Simulation summary

According to B3LYP-D3(BJ) saddle energies with OrbMol vibrations in Eyring rates, HF/trifluoroacetic acid at 270 °C and 15000 Pa (remark: the pressure is the additive's, beside 1,000 Pa of HF) has an additive-assisted fraction of the nitride etch rate of 0.96 and a log₁₀(selectivity for nitride) of 4.01.

According to B3LYP-D3(BJ) saddle energies with OrbMol vibrations in Eyring rates, HF + O=C(O)C(Cl)(Cl)Cl (190 °C, 500 Pa) (remark: the pressure is the additive's, beside 1,000 Pa of HF) has an additive-assisted fraction of the nitride etch rate of 0.85 and a log₁₀(selectivity for nitride) of 4.83.